Computed values

Compound, Case, Method, Remark, Energy relative to the polar Pca21 film [meV per formula unit]
scandium-doped tetragonal HfO₂ (space group P42/nmc) with Sc on 6.25% of its cation sites and compensating vacancies on 1.56% of its O sites, "clamped to the polar phase's (001) plane at -2% biaxial strain, in its own lowest orientation, one quasi-random Hf30Sc2O63 cell", r2SCAN+rVV10, this method missed its lab check, 51.0